DFT results

Calculations on Cd5Se2Te3 in Cm with GGA-PBE yield a calculated bandgap of 0.39 eV. When CdSe0.4Te0.6 (alloy) is measured, the band gap is 1.32 eV (minimum of gap versus composition).
Calculations on CaSrZr2O6 in Amm2 with HSE06@PBE yield a calculated bandgap of 5.47 eV.
Calculations on CrTiCP in Pm with GGA-PBEsol yield a calculated bandgap of 0.00 eV.
With r²SCAN, we obtain for MgScSe2I in I-4m2 a calculated bandgap of 2.22 eV.